{"formula": "amorphous In-Ga oxide (In:Ga = 1:5)", "case": "Ga atom (bonded to 4 O; 3.36 Å from the defect) at an O vacancy (charge +2; the missing O was bonded to 2 Ga; nearest metals Ga at 2.7 Å, Ga at 2.7 Å, Ga at 2.9 Å, Ga at 2.9 Å and Ga at 3.4 Å)", "xc": "LAK on r²SCAN geometries", "remark": "such values missed their lab check; a learned potential made the glass; includes a lasting rearrangement of the glass; the sign means little, as η is near 1", "nuclear quadrupole coupling constant C_Q of ⁷¹Ga [MHz]": 16.7}
{"formula": "amorphous In-Ga oxide (In:Ga = 2:1)", "case": "Ga atom (bonded to 6 O; 3.56 Å from the defect) at an O vacancy holding one H (charge -1; as H on metal; the missing O was bonded to 2 In and 2 Ga; nearest metals In at 1.6 Å, In at 2.0 Å, Ga at 2.2 Å, Ga at 3.0 Å and Ga at 3.3 Å)", "xc": "HSE06 on r²SCAN geometries", "remark": "such values missed their lab check; a learned potential made the glass; it may ionize in a larger cell; metals trap two of the electrons, and in HSE06 such forms are almost never as stable as charge +1; includes a lasting rearrangement of the glass", "nuclear quadrupole coupling constant C_Q of ⁷¹Ga [MHz]": 24.4}
{"formula": "amorphous Ga-Zn-O with Ga:Zn = 5:1", "case": "Ga atom (bonded to 5 O; 3.15 Å from the defect) at interstitial H (charge -1; as a hydroxyl; nearest metals Ga at 2.3 Å, Ga at 2.3 Å, Zn at 3.0 Å, Ga at 3.0 Å and Ga at 3.1 Å)", "xc": "LAK on r²SCAN geometries", "remark": "such values missed their lab check; a learned potential made the glass; the structure isn't a minimum in HSE06; metals trap two of the electrons", "nuclear quadrupole coupling constant C_Q of ⁷¹Ga [MHz]": -6.5}
{"formula": "amorphous In-Ga-O with In:Ga = 1:1", "case": "Ga atom (bonded to 4 O; 2.56 Å from the defect) at interstitial H (charge -1; as a hydroxyl; nearest metals Ga at 2.3 Å, Ga at 2.6 Å, In at 2.6 Å, Ga at 2.6 Å and In at 2.7 Å)", "xc": "r2SCAN", "remark": "such values missed their lab check; a learned potential made the glass; metals trap two of the electrons, and in HSE06 such forms are almost never as stable as charge +1; includes a lasting rearrangement of the glass", "nuclear quadrupole coupling constant C_Q of ⁷¹Ga [MHz]": 19.9, "ηQ": 0.38}
{"formula": "amorphous In-Ga-O with In:Ga = 1:2", "case": "Ga atom (bonded to 4 O at 1.84 to 1.99 Å), defect-free, quenched sample 7", "xc": "HSE06 on r²SCAN geometries", "remark": "such values missed their lab check; a learned potential made the glass", "nuclear quadrupole coupling constant C_Q of ⁷¹Ga [MHz]": 26.5}
{"formula": "amorphous Ga2O3", "case": "Ga atom (bonded to 5 O at 1.91 to 1.99 Å), defect-free, quenched sample 8", "xc": "r2SCAN", "remark": "such values missed their lab check; a learned potential made the glass", "nuclear quadrupole coupling constant C_Q of ⁷¹Ga [MHz]": 25.7, "ηQ": 0.18}
{"formula": "amorphous Ga-Zn-O with Ga:Zn = 2:1", "case": "Ga atom (bonded to 5 O at 1.81 to 2.08 Å), defect-free, quenched sample 4", "xc": "r2SCAN", "remark": "such values missed their lab check; a learned potential made the glass", "nuclear quadrupole coupling constant C_Q of ⁷¹Ga [MHz]": -19.4, "ηQ": 0.77}
{"formula": "amorphous InGaZnO_x (In/Ga/Zn molar ratio 2/3/1)", "case": "Ga atom (bonded to 5 O at 1.83 to 2.22 Å), defect-free, quenched sample 3", "xc": "HSE06 on r²SCAN geometries", "remark": "such values missed their lab check; a learned potential made the glass", "nuclear quadrupole coupling constant C_Q of ⁷¹Ga [MHz]": -19.3}
{"formula": "amorphous Ga-Zn-O with Ga:Zn = 1:1", "case": "Ga atom (bonded to 4 O; 3.53 Å from the defect) at an O vacancy with one H 2.2 Å away (charge -1; as H on metal; the missing O was bonded to 1 Ga and 3 Zn; the metals nearest to the vacant site are Zn at 1.5 Å, Zn at 1.9 Å, Zn at 2.1 Å, Ga at 2.3 Å and Ga at 3.4 Å)", "xc": "LAK on r²SCAN geometries", "remark": "such values missed their lab check; a learned potential made the glass; the structure isn't a minimum in HSE06; metals trap two of the electrons", "nuclear quadrupole coupling constant C_Q of ⁷¹Ga [MHz]": 10.6}
{"formula": "amorphous In-Ga-Zn oxide (In:Ga:Zn = 1:3:2)", "case": "Ga atom (bonded to 4 O; 3.55 Å from the defect) at interstitial H (charge -1; as a hydroxyl; nearest metals Zn at 2.4 Å, Zn at 2.4 Å, Zn at 2.4 Å, Ga at 2.6 Å and In at 2.7 Å)", "xc": "HSE06 on r²SCAN geometries", "remark": "such values missed their lab check; a learned potential made the glass; metals trap two of the electrons, and in HSE06 such forms are almost never as stable as charge +1; includes a lasting rearrangement of the glass", "nuclear quadrupole coupling constant C_Q of ⁷¹Ga [MHz]": -21.9}
{"formula": "amorphous In-Ga-O with In:Ga = 3:1", "case": "Ga atom (bonded to 6 O at 1.90 to 2.17 Å), defect-free, quenched sample 7", "xc": "r2SCAN", "remark": "such values missed their lab check; a learned potential made the glass", "nuclear quadrupole coupling constant C_Q of ⁷¹Ga [MHz]": -11.7, "ηQ": 0.31}
{"formula": "amorphous InGaZnO_x (In/Ga/Zn molar ratio 1/1/2)", "case": "Ga atom (bonded to 4 O; 3.47 Å from the defect) at an O vacancy holding one H (charge +1; as H on metal; the missing O was bonded to 2 Ga and 1 Zn; nearest metals Ga at 1.7 Å, Zn at 2.1 Å, Ga at 2.4 Å, Zn at 3.5 Å and Zn at 3.6 Å)", "xc": "LAK on r²SCAN geometries", "remark": "such values missed their lab check; a learned potential made the glass", "nuclear quadrupole coupling constant C_Q of ⁷¹Ga [MHz]": 12.6}
{"formula": "amorphous InGaZnO_x (In/Ga/Zn molar ratio 1/4/1)", "case": "Ga atom (neighbours O at 1.79, 1.80, 1.89 and 1.91 Å; nearest metal In at 2.80 Å; 2.71 Å from the defect) at an O vacancy (charge +2; the missing O was bonded to 3 Ga; nearest metals Ga at 2.4 Å, Ga at 2.7 Å, Ga at 2.9 Å, Ga at 3.3 Å and Ga at 3.5 Å)", "xc": "HSE06 on r²SCAN geometries", "remark": "such values missed their lab check; a learned potential made the glass", "nuclear quadrupole coupling constant C_Q of ⁷¹Ga [MHz]": -24.6, "ηQ": 0.44}
{"formula": "amorphous Ga-Zn-O with Ga:Zn = 1:5", "case": "Ga atom (bonded to 4 O; 3.11 Å from the defect) at an O vacancy with one H 2.3 Å away (charge -1; as H on metal; the missing O was bonded to 1 Ga and 3 Zn; the metals nearest to the vacant site are Zn at 1.3 Å, Ga at 1.5 Å, Zn at 2.0 Å, Zn at 2.4 Å and Zn at 3.5 Å)", "xc": "LAK on r²SCAN geometries", "remark": "such values missed their lab check; a learned potential made the glass; metals trap two of the electrons, and in HSE06 such forms are almost never as stable as charge +1", "nuclear quadrupole coupling constant C_Q of ⁷¹Ga [MHz]": -17.4}
{"formula": "amorphous Ga-Zn-O with Ga:Zn = 1:2", "case": "Ga atom (bonded to 4 O at 1.82 to 1.86 Å) (the lower in coupling of 2 such), defect-free, quenched sample 3", "xc": "HSE06 on r²SCAN geometries", "remark": "such values missed their lab check; a learned potential made the glass", "nuclear quadrupole coupling constant C_Q of ⁷¹Ga [MHz]": -8.5}
{"formula": "amorphous InGaZnO_x (In/Ga/Zn molar ratio 1/2/1)", "case": "Ga atom (bonded to 4 O; 3.21 Å from the defect) at an O vacancy holding one H (charge -1; as H on metal; the missing O was bonded to 1 In, 1 Ga and 1 Zn; nearest metals Ga at 1.6 Å, Zn at 1.7 Å, In at 2.5 Å, Zn at 3.2 Å and Ga at 3.2 Å)", "xc": "LAK on r²SCAN geometries", "remark": "such values missed their lab check; a learned potential made the glass; metals trap two of the electrons, and in HSE06 such forms are almost never as stable as charge +1", "nuclear quadrupole coupling constant C_Q of ⁷¹Ga [MHz]": 8.8}
{"formula": "amorphous InGaZnO_x (In/Ga/Zn molar ratio 4/1/1)", "case": "Ga atom (bonded to 4 O at 1.80 to 1.89 Å), defect-free, quenched sample 6", "xc": "HSE06 on r²SCAN geometries", "remark": "such values missed their lab check; a learned potential made the glass", "nuclear quadrupole coupling constant C_Q of ⁷¹Ga [MHz]": 22.7}
{"formula": "amorphous InGaZnO_x (In/Ga/Zn molar ratio 3/1/2)", "case": "Ga atom (bonded to 4 O; 3.76 Å from the defect) at two interstitial H from a split H2 (charge 0; as one H on metal and a hydroxyl; the metals nearest to either H are Zn at 1.6 Å, Zn at 1.9 Å, Ga at 2.3 Å, Zn at 2.5 Å and In at 2.7 Å)", "xc": "LAK on r²SCAN geometries", "remark": "such values missed their lab check; a learned potential made the glass; includes a lasting rearrangement of the glass", "nuclear quadrupole coupling constant C_Q of ⁷¹Ga [MHz]": -15.2}
{"formula": "amorphous In-Ga-Zn oxide (In:Ga:Zn = 3:2:1)", "case": "Ga atom (neighbours O at 1.84, 1.84 and 1.85 Å; H at 1.63 Å; nearest metal In at 3.04 Å; 1.63 Å from the defect) at an O vacancy holding one H (charge +1; as H on metal; the missing O was bonded to 1 In, 2 Ga and 1 Zn; nearest metals Ga at 1.9 Å, In at 2.4 Å, Zn at 2.5 Å, Ga at 2.6 Å and Ga at 3.5 Å)", "xc": "LAK on r²SCAN geometries", "remark": "such values missed their lab check; a learned potential made the glass", "nuclear quadrupole coupling constant C_Q of ⁷¹Ga [MHz]": -11.2, "ηQ": 0.50}
{"formula": "InGaZnO4 in the amorphous state", "case": "Ga atom (bonded to 4 O; 2.21 Å from the defect) at an O vacancy with one H 3.4 Å away (charge -1; as H on metal; the missing O was bonded to 3 In and 1 Ga; the metals nearest to the vacant site are Ga at 1.5 Å, Zn at 1.9 Å, Ga at 2.2 Å, Zn at 3.2 Å and Ga at 3.3 Å)", "xc": "HSE06 on r²SCAN geometries", "remark": "such values missed their lab check; a learned potential made the glass; metals trap two of the electrons, and in HSE06 such forms are almost never as stable as charge +1", "nuclear quadrupole coupling constant C_Q of ⁷¹Ga [MHz]": 25.3}